Compound & System & Theory & Remark & Highest occupied level relative to vacuum on the atom side [eV] & LUMO energy relative to the vacuum level on the atom's side [eV] \\
\hline
one Ca atom on free-standing monolayer 1T-PtSe2 with two Se vacancies, one in each face and as close as they can be & where it lands, in a periodic sheet of 46 atoms & HSE06+rVV10 on r2SCAN+rVV10 geometries & - & -5.20 & -4.27 \\
one In adatom on unsupported monolayer 1H-MoS$_{2}$ with both S sites of one vertical column occupied by O & where it lands, in a periodic sheet of 81 atoms & r2SCAN+rVV10 & the spin state depends on the k-mesh & -4.21 & -4.12 \\
one Cr atom on free-standing pristine monolayer 1H-WSe2, at 2% biaxial tension & where it lands, in a periodic sheet of 81 atoms & r2SCAN+rVV10 & - & -4.14 & -3.99 \\
Pb single atom + V_Se(top) + V_Se(bottom), same column, in free-standing 1H-MoSe$_{2}$ monolayer & where it lands, in a periodic sheet of 79 atoms & r2SCAN+rVV10 & - & -4.96 & -4.31 \\
one Cs atom on free-standing pristine monolayer 1T-PtS2 & where it lands, in a periodic sheet of 48 atoms & r2SCAN+rVV10 & the spin state depends on the k-mesh & -3.24 & -2.98 \\
one Re atom on suspended single-layer 1H-WSe$_{2}$ with one O substituting for Se on the upper side & where it lands from above, in a periodic sheet of 81 atoms & r2SCAN+rVV10 & - & -4.64 & -4.05 \\
individual Nb atom on a free-standing 1H-WSe$_{2}$ membrane with a defect cut from its upper face by removing one W and three Se atoms bonded to it & where it lands from above, in a periodic sheet of 77 atoms & HSE06+rVV10 on r2SCAN+rVV10 geometries & - & -5.61 & -5.28 \\
Zr/1T-PtS$_{2}$ monolayer with one upper-face S monovacancy (one Zr atom, no substrate) & where it lands from above, in a periodic sheet of 47 atoms & HSE06+rVV10 on r2SCAN+rVV10 geometries & - & -6.34 & -3.95 \\